Simulation summary

compound, space group, functional, remark, formation energy referenced to the R3m phases of GaAlSb2 and GaAlAs2 [meV atom⁻¹]
Ga2Al2Sb3As, R3m, PBE, doubtful: the cell and its end members may not have kept one structure, 19.98